At the DFT-r2SCAN level, monoclinic FePTe in P2_1/c, monoclinic shows a shear modulus G of 113 GPa, a Young modulus of 262 GPa, a Poisson's coefficient ν of 0.16, a calculated density of 7.16 g/cm^3, a K of 129 GPa and an A^U of 0.24.
According to r2SCAN+rVV10, monoclinic SbP in C2/m, monoclinic has a shear modulus G of 20.1 GPa, a Young modulus of 50.7 GPa, a Poisson's coefficient ν of 0.26, a calculated density of 4.70 g/cm^3, a K of 32.3 GPa and an A^U of 5.0.
According to DFT-r2SCAN, tetragonal Ir3CrLa2P4 in P-4m2, tetragonal has a shear modulus G of 80.9 GPa, a Young modulus of 207 GPa, a Poisson's coefficient ν of 0.28, a calculated density of 9.92 g/cm^3, a K of 156 GPa and an A^U of 0.05.
According to r2SCAN+rVV10, BiAlO3 in R-3 has a shear modulus G of 36.5 GPa, a Young modulus of 88.2 GPa, a Poisson's coefficient ν of 0.21, a calculated density of 6.70 g/cm^3, a K of 24.8 GPa and an A^U of 6.5. As measured, BiAlO3 (perovskite, R3c) has a density of 8.201 g/cm³ (from unit-cell volume).
At the DFT-r2SCAN level, trigonal Cr8Ta3Hf in P3m1, trigonal shows a shear modulus G of 80.7 GPa, a Young modulus of 218 GPa, a Poisson's coefficient ν of 0.35, a calculated density of 11.3 g/cm^3, a K of 244 GPa and an A^U of 0.26.
According to DFT-r2SCAN, monoclinic Cr2Ho2C3 in C2/m, monoclinic has a shear modulus G of 80.4 GPa, a Young modulus of 206 GPa, a Poisson's coefficient ν of 0.28, a calculated density of 8.42 g/cm^3, a K of 159 GPa and an A^U of 0.60.
At the DFT-r2SCAN level, Ta4Ga2N in Pbam shows a shear modulus G of 113 GPa, a Young modulus of 288 GPa, a Poisson's coefficient ν of 0.27, a calculated density of 13.5 g/cm^3, a K of 212 GPa and an A^U of 0.23.
According to DFT-r2SCAN, tetragonal PdRh4Ta5 in P4/mmm, tetragonal has a shear modulus G of 86.3 GPa, a Young modulus of 232 GPa, a Poisson's coefficient ν of 0.34, a calculated density of 15 g/cm^3, a K of 247 GPa and an A^U of 1.7.
According to DFT-r2SCAN, MnRh2Cu in P4/mmm has a shear modulus G of 77.4 GPa, a Young modulus of 204 GPa, a Poisson's coefficient ν of 0.32, a calculated density of 10.2 g/cm^3, a K of 189 GPa and an A^U of 2.2.
At the r2SCAN+U level, rhombohedral SnMn2MgO6 in R3, rhombohedral shows a shear modulus G of 77.8 GPa, a Young modulus of 202 GPa, a Poisson's coefficient ν of 0.30, a calculated density of 5.35 g/cm^3, a K of 168 GPa and an A^U of 0.17.
According to DFT-r2SCAN, monoclinic Ga3CoCa in C2/m, monoclinic has a shear modulus G of 44.2 GPa, a Young modulus of 112 GPa, a Poisson's coefficient ν of 0.27, a calculated density of 5.83 g/cm^3, a K of 80.4 GPa and an A^U of 0.18.
At the r2SCAN+rVV10 level, triclinic C7H2BrF4NO in P-1, triclinic shows a shear modulus G of 7.7 GPa, a Young modulus of 20.0 GPa, a Poisson's coefficient ν of 0.30, a calculated density of 2.44 g/cm^3, a K of 14.6 GPa and an A^U of 7.3.
According to r2SCAN+rVV10, La3IrBr3 in I4132 has a shear modulus G of 8.2 GPa, a Young modulus of 22.8 GPa, a Poisson's coefficient ν of 0.38, a calculated density of 6.34 g/cm^3, a K of 32.9 GPa and an A^U of 1.3.
At the r2SCAN+U level, triclinic MgCo2P2O8F2 in P-1, triclinic shows a shear modulus G of 60.2 GPa, a Young modulus of 149 GPa, a Poisson's coefficient ν of 0.24, a calculated density of 3.58 g/cm^3, a K of 91.8 GPa and an A^U of 0.69.
According to DFT-r2SCAN, orthorhombic CuSeO4 in Pnma, orthorhombic has a shear modulus G of 29.7 GPa, a Young modulus of 76.8 GPa, a Poisson's coefficient ν of 0.29, a calculated density of 4.61 g/cm^3, a K of 57.7 GPa and an A^U of 0.42.
At the r2SCAN+rVV10 level, C2H4K2N2O5 in P21/c shows a shear modulus G of 9.2 GPa, a Young modulus of 24.5 GPa, a Poisson's coefficient ν of 0.34, a calculated density of 2.08 g/cm^3, a K of 24.1 GPa and an A^U of 1.8.
According to DFT-r2SCAN, cubic ZnPdNiHf in F-43m, cubic has a shear modulus G of 37.2 GPa, a Young modulus of 104 GPa, a Poisson's coefficient ν of 0.40, a calculated density of 11.4 g/cm^3, a K of 166 GPa and an A^U of 1.7.
At the DFT-r2SCAN level, monoclinic Al6ZnAg5 in C2/m, monoclinic shows a shear modulus G of 28.3 GPa, a Young modulus of 77.4 GPa, a Poisson's coefficient ν of 0.37, a calculated density of 6.52 g/cm^3, a K of 98.1 GPa and an A^U of 2.7.
According to DFT-r2SCAN, trigonal HfGa2Ba3O8 in P-3m1, trigonal has a shear modulus G of 56.2 GPa, a Young modulus of 143 GPa, a Poisson's coefficient ν of 0.28, a calculated density of 6.52 g/cm^3, a K of 107 GPa and an A^U of 0.67.
At the DFT-r2SCAN level, cubic Cu7Rh in Fm-3m, cubic shows a shear modulus G of 56.4 GPa, a Young modulus of 153 GPa, a Poisson's coefficient ν of 0.35, a calculated density of 9.62 g/cm^3, a K of 176 GPa and an A^U of 1.8.
According to DFT-r2SCAN, MgNiRhZn in F-43m has a shear modulus G of 66.1 GPa, a Young modulus of 172 GPa, a Poisson's coefficient ν of 0.30, a calculated density of 7.91 g/cm^3, a K of 147 GPa and an A^U of 1.1.
According to DFT-r2SCAN, C15 Ir2U has a shear modulus G of 100 GPa, a Young modulus of 260 GPa, a Poisson's coefficient ν of 0.30, a calculated density of 19.4 g/cm^3, a K of 213 GPa and an A^U of 0.28. Experimentally, it has a density of 19.62 g/cm³ (MgCu2 type (C15), 293 K, X-ray powder diffraction).
According to r2SCAN+rVV10, triclinic UH12C8O6 in P-1, triclinic has a shear modulus G of 18.9 GPa, a Young modulus of 47.8 GPa, a Poisson's coefficient ν of 0.26, a calculated density of 3.07 g/cm^3, a K of 18.5 GPa and an A^U of 17.
At the DFT-r2SCAN level, orthorhombic Hf3PN in Cmcm, orthorhombic shows a shear modulus G of 120 GPa, a Young modulus of 298 GPa, a Poisson's coefficient ν of 0.24, a calculated density of 12.6 g/cm^3, a K of 193 GPa and an A^U of 0.25.
At the DFT-r2SCAN level, Pt2NbAl in P63/mmc shows a shear modulus G of 75.2 GPa, a Young modulus of 203 GPa, a Poisson's coefficient ν of 0.35, a calculated density of 13 g/cm^3, a K of 221 GPa and an A^U of 0.75.
According to DFT-r2SCAN, VZn in Cmme has a shear modulus G of 67.2 GPa, a Young modulus of 175 GPa, a Poisson's coefficient ν of 0.30, a calculated density of 7.16 g/cm^3, a K of 145 GPa and an A^U of 1.3.
At the DFT-r2SCAN level, triclinic La2B4O9 in P-1, triclinic shows a shear modulus G of 75.3 GPa, a Young modulus of 192 GPa, a Poisson's coefficient ν of 0.27, a calculated density of 4.98 g/cm^3, a K of 137 GPa and an A^U of 0.52.
According to DFT-r2SCAN, monoclinic ordered RhGe0.5Si0.5 in P2_1/m, monoclinic has a shear modulus G of 80.7 GPa, a Young modulus of 212 GPa, a Poisson's coefficient ν of 0.31, a calculated density of 8.86 g/cm^3, a K of 177 GPa and an A^U of 1.4.
At the DFT-r2SCAN level, tetragonal AgPtPdFe in P4mm, tetragonal shows a shear modulus G of 50.8 GPa, a Young modulus of 138 GPa, a Poisson's coefficient ν of 0.36, a calculated density of 12.8 g/cm^3, a K of 162 GPa and an A^U of 1.3.
According to r2SCAN+U, monoclinic MnMgGe2O6 in C2/c, monoclinic has a shear modulus G of 61.4 GPa, a Young modulus of 158 GPa, a Poisson's coefficient ν of 0.28, a calculated density of 4.68 g/cm^3, a K of 118 GPa and an A^U of 0.41.
At the DFT-r2SCAN level, Pd9AuBi2 in P4/mmm shows a shear modulus G of 40.2 GPa, a Young modulus of 111 GPa, a Poisson's coefficient ν of 0.38, a calculated density of 13.1 g/cm^3, a K of 152 GPa and an A^U of 0.93.
According to r2SCAN+U, tetragonal MnCa4O5 in I4/m, tetragonal has a shear modulus G of 78.6 GPa, a Young modulus of 195 GPa, a Poisson's coefficient ν of 0.24, a calculated density of 3.72 g/cm^3, a K of 123 GPa and an A^U of 0.01.